When Fe6Ni3Si2Ge [Imm2] is calculated with r²SCAN, the energy of formation is -0.2 eV/atom.
We ran r²SCAN on RbCu3TeSe [P3m1] (remark: without LO-TO splitting) and found that its top optical phonon is 314 cm-1.